First-principles data

CdHg3STe3 (Amm2), +0.8% biaxial strain in the (001) plane | PET-OMAD-S (machine-learned potential) | strain energy: 0.365 meV per atom | mean in-plane normal stress in the tension-positive convention: 0.226 GPa
In2BiSbSe4 (P2/m), +1.6% biaxial strain in the (001) plane, other dimensions held | GGA-PBEsol (remark: without LO-TO splitting) | highest optical phonon frequency at Γ: 131 cm-1
FePTe (P2_1/c) | GGA-PBEsol (remark: without LO-TO splitting) | highest optical phonon frequency at Γ: 443 cm-1
fergusonite LaNbO4 (C2/c), -1.6% uniaxial strain along [001] | WC | strain energy: 1.807 meV per atom | uniaxial stress (+ tensile, − compressive): -2.687 GPa